Calculated properties

[DD-r2SCAN] carbon (C) [Fd-3m], Sn(C)–O(C) pair, in its lowest form at each charge: transition level above valence band (0/-1) = 3.53 eV, pressure coefficient of the transition level's height above the valence band (0/-1) = 9 meV/GPa, pressure coefficient of the transition level's depth below the conduction band (0/-1) = -4 meV/GPa
[DFT-HSE06] rutile SnO2 [P42/mnm], Au on Sn's site, charge 0, spin 1/2, about C2h symmetry, nucleus: Sn with 6 O at 2.05 to 2.09 Å, 3.71 Å from the atom with the most spin, mean of 4 alike (remark: the isotropic part lacks core polarization): isotropic ¹¹⁹Sn hyperfine coupling a = -7.99 MHz, axial ¹¹⁹Sn hyperfine coupling b (A∥ = a + 2b) = -1.20 MHz
[PBEsol on rescaled r2SCAN geometries] vanadium aluminium carbide (V₂AlC) [P6₃/mmc], boron trapped by the vanadium vacancy, B next to 3 C, including the vacancy's formation, B taken from α-rhombohedral B, removed V referred to the pure element (remark: not checked against measurements): solution energy (without zero-point energy) = 3.58 eV
[r2SCAN+rVV10] short-circuited MoSi₂(001)/HfO₂(001)/MoSi₂(001) capacitor with a ferroelectric Pca2_1 film and Si-terminated electrodes, 8 cation planes thick, tetragonal MoSi2 strained to fit the film, abrupt single-domain model, polarization counted from cubic fluorite, polarized from bottom to top, with one O moved from the film's outermost layer into the electrode at the bottom interface, one per 52 Å², neutral cell, planes counted from the interface that the polarization points away from (remark: not checked against measurements): density of states at the Fermi level in cation plane 7 = 0.0087 per eV per cation, density of states at the Fermi level in cation plane 8 = 0.12 per eV per cation
[HISS] rock salt magnesium monoxide, Oᵢ defect, net spin 1 μB at charge -1 and 0 μB at charge -2 (remark: one charge is never the lowest (negative U); one vibration describes it poorly; from an extrapolated curve; such barriers missed their lab check, and real ones can be far lower): classical capture barrier from the configuration-coordinate curves (hole capture at charge -2) = 2.15 eV
[B3LYP-D4/C-PCM] transition state in the aqueous cleavage of the Si-Si bond of SiH2-Si on an edge of a ten-atom cage cut from silicon and capped with H, as on a (100) face (a cluster model of silicon) by acid hydrolysis with H3O⁺, 3 further explicit waters, etchant at 1 mol/L, direct path with no adduct; at this point: Si-O forms, Si-Si breaks and 2 H transfers: Si-Si distance (bond to the leaving group) = 3.576 Å, magnitude of the imaginary frequency = 560 cm-1, Si-O distance (forming bond) = 1.730 Å, angle between the forming bond and the bond to the leaving group = 167 degrees
[RPBE + transition-state theory with a kT/h prefactor] an O vacancy near the interface of SiO2 on Si(001) (model 3), 0.9 Å into the Si from interface 1, total charge 0, reaction: Si-Si + H2O → Si-OH + H-Si (remark: one path at one site in one model; the bonds that change differ from those named; the reactants have a lower arrangement; not checked against measurements): log10 of the zero-point-corrected forward rate per second (at 125 °C) = 7.7, log10 of the zero-point-corrected forward rate per second (at 400 °C) = 10.1
[LAK on r2SCAN geometries] amorphous In-Ga-Zn oxide (In:Ga:Zn = 3:2:1), Zn atom (bonded to 4 O; 3.99 Å from the defect) at an O vacancy holding one H (charge -1; as H on metal; the missing O was bonded to 2 In, 1 Ga and 1 Zn; nearest metals Ga at 1.9 Å, Zn at 2.1 Å, In at 2.2 Å, In at 2.4 Å and In at 3.6 Å) (remark: such values missed their lab check; a learned potential made the glass; it may ionize in a larger cell; metals trap two of the electrons, and in HSE06 such forms are almost never as stable as charge +1): quadrupole coupling C_Q of ⁶⁷Zn = 23.0 MHz
[DFT (LDA)] polar orthorhombic (Pca21) HfO2 with Sn on 6.25% of the cation sites, (111) film at +2% biaxial strain, one quasi-random Hf30Sn2O64 cell, uniform polarization reversal with the polar and spacer layers swapping roles (remark: the same calculation in r2SCAN+rVV10 missed its lab check; real films switch at far lower fields): intrinsic coercive field from the path's steepest slope (forward) = 15.9 MV/cm, intrinsic coercive field from the path's steepest slope (backward) = 15.9 MV/cm
[DFT-r2SCAN] diamond (space group Fd-3m) doped with 0.781 at.% substitutional boron on carbon sites (1.4×10²¹ atoms/cm³), periodic array of neutral dopants, at the undoped r2SCAN lattice, no spin-orbit coupling (remark: not checked against measurements): shift of the valence band edge on doping (aligned at the host's cores) = 0.168 eV, spectral weight kept by the valence band edge = 94 %, share of the valence band edge on B = 3.1 %, shift of the conduction band edge on doping (aligned at the host's cores) = 0.063 eV, spectral weight kept by the conduction band edge = 99 %, share of the conduction band edge on B = 0.4 %
[harmonic transition-state theory on r2SCAN+rVV10//rev-vdW-DF2] the reaction BH3* + Br* → BH2* + HBr* on W(110) (remark: the same calculation in rev-vdW-DF2 missed its lab check on barriers; a lower path, on which other bonds change too, may exist): log10 of the forward rate constant in s⁻¹ (200 °C, per site at unit coverages) = -16.9, log10 of the forward rate constant in s⁻¹ (300 °C, per site at unit coverages) = -11.5, log10 of the forward rate constant in s⁻¹ (400 °C, per site at unit coverages) = -7.6, log10 of the backward rate constant in s⁻¹ (300 °C, per site at unit coverages) = 7.2
[r2SCAN+rVV10//rev-vdW-DF2] MoO₂F₂* dissociation to MoO₂F* + F* on C₂H₅/Mo(110) with 3.6 C₂H₅ species/nm², 1.12 nm² cell (remark: the same calculation in rev-vdW-DF2 missed its lab check on clean surfaces' barriers): activation barrier from the adsorbed reactant = 0.50 eV, energy of the transition state relative to the gas-phase reactant = -3.95 eV, energy of the transition state less that on the clean surface, both relative to the gas = 0.16 eV
[HSE06-D3(BJ)//r2SCAN+rVV10] silanol-terminated SiO₂(101) in the α-cristobalite structure, αOH = 4.9 OH/nm² (single silanols only), reaction O-H* + BCl3 → O-BCl2* + HCl (first ligand exchange), 1.63 nm² cell (remark: r2SCAN+rVV10 missed its lab check on barriers; a lower path may exist; other bonds change too): activation barrier (from the adsorbed state) = 0.39 eV, overall barrier (largest rise from any state to a later one, desorption included) = 0.44 eV
[r2SCAN+rVV10] fluorinated In₂O₃(111) surface of the bixbyite phase at a F coverage of 10.1 nm⁻², etch step HBr(g) → Br (on 1 In) + H (on 1 O) (HBr splitting its H-Br bond, starting over In and O), 1.78 nm² cell (remark: the surface has many forms, and lower ones may exist): zero-point correction to the reaction energy (from the separated reactants to the product) = 0.15 eV
[LAK on r2SCAN geometries] amorphous 4:1:1 indium-gallium-zinc oxide, O atom (bonded to 3 In and 1 Zn; 3.33 Å from the defect) at an O vacancy (charge 0; the missing O was bonded to 2 In and 1 Ga; nearest metals Ga at 1.6 Å, In at 1.8 Å, In at 2.5 Å, In at 3.3 Å and In at 3.5 Å) (remark: such values missed their lab check; a learned potential made the glass; the sign means little, as η is near 1): quadrupole coupling C_Q of ¹⁷O = 2.25 MHz
[DFT-r2SCAN] Be atom dissolved interstitially in amorphous TaC, relaxed from the largest voids, mean over sites (remark: this method missed its lab check; a learned potential made the glass; the glass settled further at some sites; single hops understate the barrier to diffusion): barrier of the easiest single hop = 0.90 eV, solution energy at the easiest hop's saddle (against bulk Be) = 0.41 eV
[r2SCAN ΔSCF on r2SCAN+rVV10 geometries] bare, unpassivated (-111) surface of the monoclinic polymorph of HfO₂, N atom (bonded to 3 Si, and to Hf of the surface) of intact adsorbed trisilylamine, coverage 0.76 per nm² (remark: not checked against measurements; at best metastable, as a reacted form is lower): core-level N 1s binding-energy shift (relative to N bonded to 3 Si in gaseous SiH3(NSi2H6)) = -0.64 eV, initial-state part of the N 1s shift (relative to N bonded to 3 Si in gaseous SiH3(NSi2H6)) = 0.95 eV, final-state (screening) part of the N 1s shift (relative to N bonded to 3 Si in gaseous SiH3(NSi2H6)) = -1.59 eV
[r2SCAN+rVV10] otherwise bare GaAs(110), reaction CH3* + H* → CH4(g) (recombinative desorption) at two bonded surface atoms (Ga-CH3 and Bi-H), 1.35 nm² cell (remark: this method missed its lab check on barriers): activation barrier = 0.87 eV, reverse barrier (from the adsorbed products) = 1.84 eV
[PBEsol on HSE06 geometries] HfSiO4 [I41/amd], Si on Hf's site next to Ti on Hf's site, charge -1, spin 1/2, about Cs symmetry, nucleus: Hf with 8 O at 2.13 to 2.33 Å, 3.47 Å from the atom with the most spin: net spin on the atom (in its Voronoi cell) = 0.005 electrons
[ωB97X-D3(BJ)] protonolysis reaction Ti(OH)₂I₂(g) + H₂O(g) → Ti(OH)₃I(g) + HI(g): Ti-O distance (new bond in the first product) = 1.78 Å, Ti-O Mayer bond order (new bond in the first product) = 1.12, Hirshfeld charge on the Ti in the first product = 0.58 e, H-I distance (new bond in the second product) = 1.61 Å, H-I Mayer bond order (new bond in the second product) = 0.99
[harmonic transition-state theory on RPBE//rev-vdW-DF2] reaction Al(CH2CHCH2)(N(CH3)2)* → Al(N(CH3)2)* + CH2CHCH2* on Al-terminated Ni2Al3(10-11) (remark: the barrier may be too low, as DFT didn't follow the whole path): log10 of the forward rate constant in s⁻¹ (200 °C) = 3.7, log10 of the forward rate constant in s⁻¹ (300 °C) = 5.5, log10 of the forward rate constant in s⁻¹ (400 °C) = 6.7, log10 of the backward rate constant in s⁻¹ (300 °C, per site at unit coverages) = 6.3
[LAK on r2SCAN geometries] amorphous 1:3:6 indium-gallium-zinc oxide, Ga atom (bonded to 4 O at 1.80 to 1.88 Å), defect-free, quenched sample 8 (remark: such values missed their lab check; a learned potential made the glass): quadrupole coupling C_Q of ⁷¹Ga = -15.6 MHz
[r2SCAN+rVV10//rev-vdW-DF2] the reaction Ru(EtCp)2* + H* → Ru(EtCp)* + EtCpH* on Al-terminated RuAl(100) precovered with 13.6 H per nm², 1.61 nm² cell, EtCpH: 1-ethylcyclopentadiene (remark: the same calculation in rev-vdW-DF2 missed its lab check on clean surfaces' barriers; only an estimate, as no saddle converged; it binds differently on the clean surface; the clean surface's cell may differ in width; the clean surface's value is doubtful): energy of the transition state less that on the clean surface, both relative to the gas = -1.77 eV
[RPBE//rev-vdW-DF2] TiCl4 adsorbed on Si/Ti-terminated Ti5Si3(0001) (remark: the same calculation in rev-vdW-DF2 missed its lab check; the program warned about an electronic state): adsorption energy (negative if bound) = -1.37 eV, formation energy (against Ti(s), HCl(g) and H2(g)) = -6.04 eV
[DFT-r2SCAN] amorphous Ga-Zn oxide (Ga:Zn = 1:2), O atom (of a hydroxyl; neighbours Ga at 1.91 Å (which has 4 O), Zn at 1.96 Å (3 O), Zn at 2.18 Å (5 O); H at 1.008 Å; 1.01 Å from the defect) at an O vacancy holding two H (charge +2; as one H on metal and a hydroxyl; the missing O was bonded to 1 Ga and 3 Zn; nearest metals Zn at 1.7 Å, Zn at 2.0 Å, Zn at 2.9 Å, Ga at 3.0 Å and Zn at 3.1 Å) (remark: such values missed their lab check; a learned potential made the glass; includes a lasting rearrangement of the glass): quadrupole coupling C_Q of ¹⁷O = 4.47 MHz, field-gradient asymmetry η = 0.68
[LAK on r2SCAN geometries] amorphous Ga-Zn oxide (Ga:Zn = 1:5), O vacancy holding one H (charge 0; as H on metal; the missing O was bonded to 4 Zn; nearest metals Zn at 2.0 Å, Zn at 2.0 Å, Zn at 2.1 Å, Zn at 2.3 Å and Zn at 3.5 Å) (remark: not checked against measurements; a learned potential made the glass; it may ionize in a larger cell; this form is never the stable one in HSE06): standard deviation of the whole ESR pattern from In, Ga and H hyperfine splittings = 1.4 mT, standard deviation of the whole ESR pattern from In, Ga and H hyperfine splittings (without the nucleus that adds most) = 0.7 mT, participation ratio of the spin (as a share of a cell of about 150 atoms) = 0.053
[DFT-PBEsol] one Sb adatom on the H-saturated 4H-SiC(0001) surface, a single H on each topmost Si atom, unreacted with the surface (remark: the same calculation in r2SCAN+rVV10 missed its lab check; rests on an intact structure that is metastable against reacting with the surface): binding energy against the free atom (positive if bound) = 0.07 eV
[harmonic transition-state theory on optB88-vdW//rev-vdW-DF2] cleavage of MoF₆* into MoF₅* + F* on a Mo₃Si(110) slab terminated by Si and pre-covered by 5.9 CH₃ per nm², 1.35 nm² cell (remark: the same calculation in rev-vdW-DF2 missed its lab check on clean surfaces' barriers; the layer rearranges into a higher form than its reference, and a lower one may exist; any barrier to entering the layer is left out; DFT didn't follow the whole path; may be too fast, as any rise to the separated fragments isn't counted): log10 of the reaction probability per collision from the gas (300 °C, if the layer doesn't block it) = 0.0
[HISS] Si dangling bond (backed by three O) with added F near the interface of SiO2 on Si0.5Ge0.5(001) strained to Si, 3.2 Å into the amorphous SiO2 from interface 2 (remark: one site in one model; the site was built around H, so may be tight; a lower structure may be missing; not checked against measurements): passivation reaction energy (negative if exothermic) exchanging atoms with F2 molecules (Fermi level at mid-gap of Si0.5Ge0.5) = -6.46 eV, passivation reaction energy (negative if exothermic) from HF, releasing 1/2 H2 (Fermi level at mid-gap of Si0.5Ge0.5) = -3.42 eV
[PBEsol on HSE06 geometries] hafnium zirconate (HfZrO₄) [Pc], Y(Hf) defect, polar orthorhombic phase, Hf and Zr in alternate (001) planes, charge 0, spin 1/2, about C1 symmetry, nucleus: Zr with 7 O at 2.03 to 2.29 Å, 2.29 Å from the atom with the most spin (remark: a lower, rearranged state exists; the defect's images may have set the spin's place; the isotropic part lacks core polarization): axial ⁹¹Zr hyperfine coupling b (A∥ = a + 2b) = -0.71 MHz
[DFT-r2SCAN] As in place of Si at the Pnma-NiSi(010)/TaN(0001) coincidence interface, the latter Ta-terminated and WC-type, one solute atom per 1.42 nm², matched at 5:19 surface cells, rotated by 7.4°, TaN strained by 3.5% and -3% (remark: not checked against measurements; an idealized interface, with no sites tried inside the TaN): segregation energy from a substitutional site in bulk NiSi (negative if bound) (most stable site) = -0.29 eV
[ωB97M-V//ωB97X-D3(BJ)] gaseous VCpF, name: (cyclopentadienyl)fluorovanadium: V 3d share of the orbital emptied by vertical ionization = 70 %, V 4s share of the orbital emptied by vertical ionization = 20 %, F 2p share of the orbital emptied by vertical ionization = 6 %, root-mean-square radius of the orbital emptied by vertical ionization = 1.3 Å